DFT results

At the r²SCAN molecular dynamics level, one impact of a neutral 25 eV Ne atom on (100)-oriented Si slab with a 2×1 reconstruction and every dimer atom singly terminated by H (impinging normally, impact parameters 1.92 Å (Si, 1.2 Å below the top) and 0.14 Å (Si, 2.5 Å below the top), slab 0 K) (remark: not checked against measurements; the slab is thin for this impact; one trajectory, not a mean) shows a reflected Ne kinetic energy of 1.57 eV, a fraction of incident energy retained by the reflected Ne of 6.3 %, an angle of emergence of the backscattered Ne from the normal of 35 degrees and a total scattering angle of reflected Ne with respect to the incident beam direction of 145 degrees.